First-principles data

HSE06 run on silver titanyl phosphate (Pna2_1) finished: calculated VBM–CBM gap = 4.29 eV
r²SCAN run on Ca2Ga3Si (Pmm2), (010) surface plane finished: E_vac − E_F = 3.06 eV
r²SCAN run on V3Zn (Cmmm) finished: shear modulus of elasticity = 47 GPa, elastic modulus = 126 GPa
r2SCAN+rVV10 run on ordered Mg0.2Hg0.8Te (Cmc2_1) finished: calculated VBM–CBM gap = 0.24 eV